Cu2MgInSe4 (I-4)
functional: DFT-r2SCAN
energy of the cheapest swap of two unlike atoms: -0.22 eV